DFT results

Q: What does HSE12 give for GeC in P42/mnm?
A: The electron effective mass m* is 0.35 m₀.

Task: estimate the r2SCAN result for Al$_{4}$Mg$_{4}$CaSrN$_{8}$ in P1.
Answer: electron effective mass m* 0.31 m₀

Q: What does rVV10 give for CoSb$_{2}$O$_{3}$Br$_{2}$ in P$\bar{1}$ (remark: not the ground state; doubtful)?
A: The electron effective mass m* is 3.35 m₀.

Q: What does HSE06 give for TiAgCuMgS$_{4}$ in I$\bar{4}$?
A: The electron effective mass m* is 0.96 m₀.

Task: estimate the r2SCAN result for Sc2C3N6 in C2/m.
Answer: electron effective mass m* 0.85 m₀

Q: What does PBEsol give for SnZnAgNaS$_{4}$ in I$\bar{4}$?
A: The electron effective mass m* is 0.18 m₀.

Task: estimate the HSE06 result for AgSbS$_{2}$ in Pnma.
Answer: electron effective mass m* 0.37 m₀

Task: estimate the SG4 result for a 2D sheet of InGeTe$_{3}$ in P$\bar{3}$1m (1L nanosheet) (remark: doubtful).
Answer: electron effective mass m* 0.11 m₀

Task: estimate the r2SCAN result for KMnSbI6 in P312.
Answer: electron effective mass m* 1.51 m₀

Q: What does SCAN+rVV10 give for Sn$_{2}$SSe$_{3}$ in P$\bar{1}$ (remark: doubtful)?
A: The electron effective mass m* is 0.36 m₀.

Q: What does PBEsol give for BeAg2SnS4 in I-4?
A: The electron effective mass m* is 0.16 m₀.

Q: What does mBEEF give for a 2D sheet of Pt$_{2}$SnSe$_{6}$ in P$\bar{3}$1m (1L nanosheet)?
A: The electron effective mass m* is 0.74 m₀.

Q: What does PBEsol give for CsIBr$_{2}$ in R$\bar{3}$m?
A: The electron effective mass m* is 0.71 m₀.

Task: estimate the r2SCAN result for AlNaSe$_{2}$ in C2/m.
Answer: electron effective mass m* 0.30 m₀

Task: estimate the LDA result for a sheet of Ge3AsP2 in C2/m (2 layers).
Answer: electron effective mass m* 0.28 m₀

Q: What does GLLB-SC give for a 2D sheet of Janus SnSSe in P3m1 (2 ML)?
A: The electron effective mass m* is 0.36 m₀.